Calculations on the reaction Hf-O-H* + HfCl4 → Hf-O-HfCl3* + HCl (next cycle's ligand exchange; following O-H* + HfCl4 → O-HfCl3* + HCl and then O-HfCl3* + H2O → O-HfCl2(OH)* + HCl and then O-HfCl2(OH)* + H2O → O-HfCl(OH)2* + HCl and then O-HfCl(OH)2* + H2O → O-Hf(OH)3* + HCl; the grafted Hf is bonded to one O and one OH of the surface) on α-cristobalite SiO2(101) surface with a single-silanol density of 4.9 nm⁻² (1.63 nm² slab cell) with RPBE//r2SCAN+rVV10 (remark: r2SCAN+rVV10 missed its lab check on barriers; a lower path may exist) yield an activation barrier (from the adsorbed state) of 1.16 eV, a transition-state energy (relative to the separated reactants) of 0.43 eV, a reverse barrier (from the adsorbed products) of 0.08 eV and an overall barrier (largest rise from any state to a later one, desorption included) of 1.16 eV.
With DFT-HSE06, we obtain for As on Si's site next to Pt on Si's site in diamond cubic Si (space group Fd-3m) (charge 0, spin 1/2, about Cs symmetry, nucleus: Pt with 3 Si at 2.31 to 2.33 Å and 1 As at 2.43 Å, part of the defect and with the most spin) (remark: transition-metal guests' couplings missed their lab check; the orbital term is left out, and may be large) an axial ¹⁹⁵Pt hyperfine coupling b (A∥ = a + 2b) of 289 MHz.
Calculations on the reaction CoCp(CO)2 → Co(C5H5)(CO)* + CO* (CoCp(CO)2 = dicarbonyl(cyclopentadienyl)cobalt) at a full inhibitor layer of butanethiol (bound by BuSH → C4H9S* + ½ H2; 5.7 per nm²) on bare Ru(0001) (1.57 nm² cell) with rev-vdW-DF2//r2SCAN+rVV10 (remark: not checked against measurements; a spectator ligand has slipped on or left its metal; the inhibitors move aside, over an unknown barrier; the top may be a constrained point on the way into the layer) yield a transition-state energy (relative to the separated reactants) of 2.46 eV and an activation barrier (from the adsorbed state) of 2.79 eV.
With r2SCAN-D4//PBE0-D3(BJ), we obtain for gaseous [WI5]2 (remark: a ground state's spin is unsure) an energy of the broken-symmetry singlet relative to the triplet of 1.0 kJ/mol.
Calculations on MoO2Br2 adsorbed on Mo(110) precovered with 8.0 O per nm² (1.12 nm² cell) with rev-vdW-DF2 (remark: the layer rearranges into a higher form than its reference, and a lower one may exist; it may split as it lands) yield a net Bader charge on the adsorbate of -2.17 e, a work function change on adsorption of -0.17 eV and a highest harmonic wavenumber of the adsorbate of 521 cm-1.
With CCSD(T)//ωB97X-D3(BJ), we obtain for the gas-phase dissociative electron attachment e⁻ + Rh(C2H4) → Rh⁻ + C2H4 (remark: not checked against measurements; an atom's spin-orbit lowering may be too small) a thermochemical threshold energy at 0 K of 0.65 eV.
With transition-state theory on r2SCAN+rVV10, we obtain for the etch step *AlF3 + HF(g) → *AlF3-F + H (on 1 O) (HF splitting its H-F bond) on fluorinated α-Al2O3(0001), with 15.3 bridging F per nm² (periodic slab with a lateral area of 1.37 nm²) (remark: not checked against measurements; a lower path may exist; a surface atom is also pulled from its site) a log10 of the rate of crossing the barrier in s⁻¹ (from the gas at 1 Torr, per free site, 25 °C) of -58.9, a log10 of the rate of crossing the barrier in s⁻¹ (from the gas at 1 Torr, per free site, 250 °C) of -32.4, a log10 of the rate of crossing the barrier in s⁻¹ (from the gas at 1 Torr, per free site, 600 °C) of -18.3 and a log10 of the rate constant of crossing the barrier in s⁻¹ (from the adsorbed state, 25 °C) of -52.6.
With LAK + Landauer transport, we obtain for the Σ21 (111) twist grain boundary in fcc Au (remark: the same calculation in r2SCAN missed its lab check) a specific resistance of 0.115 fΩ m², a mean electron reflection probability of 8.93 % and a Landauer conductance per area of 0.7738 ×10¹⁵ S/m².
With harmonic transition-state theory on rev-vdW-DF2, we obtain for the elementary step Al(CH3CH(CH2)CH3)(ads) → Al(ads) + CH3CH(CH2)CH3(ads) on the mixed Al/Rh-terminated RhAl(110) surface (remark: this method missed its lab check on barriers) a log10 of the forward rate constant in s⁻¹ (200 °C) of -2.0, a log10 of the forward rate constant in s⁻¹ (300 °C) of 0.5, a log10 of the forward rate constant in s⁻¹ (400 °C) of 2.2 and a log10 of the backward rate constant in s⁻¹ (300 °C, per site at unit coverages) of 7.9.
Calculations on wurtzite AlN with Zn on 8.33% of the cation sites and Zr on 8.33% of the cation sites ((0001) film at -1% biaxial strain, one quasi-random Al40Zn4Zr4N48 cell, single domain) with r2SCAN+rVV10 (remark: this method missed its lab check) yield a piezoelectric constant d33,f of a clamped film (along its normal) of 4.48 pm/V.
Calculations on an ordered monolayer of the carboxylic acid C9H18O2 (R-COOH → RCOO* + H*, R = octyl, H* on a surface anion) on clean monoclinic ZrO2(-111) with optB88-vdW on rev-vdW-DF2 geometries (remark: this kind of calculation missed its lab check) yield a packing density with the lowest energy per molecule (out of 2.25 and 4.51) of 2.25 molecules/nm².
Calculations on a surface O atom (bonded to 3 Zn, and to Zn of the adsorbate; level with the adsorbate-free surface's top heavy atom) beside the adsorbed product of the step O-H* + ZnEt2 → O-ZnEt* + C2H6 on hydroxyl-terminated wurtzite ZnO(0001) with bridging OH at a surface density of 5.6 nm⁻² (0.92 nm⁻² coverage) with r2SCAN on r2SCAN+rVV10 geometries (remark: the slab has an unscreened polarization field; the product may have lower forms) yield a Bader charge of O (ground state) of -1.25 e and a Bader charge of O (with the core hole, counting its charge) of -0.80 e.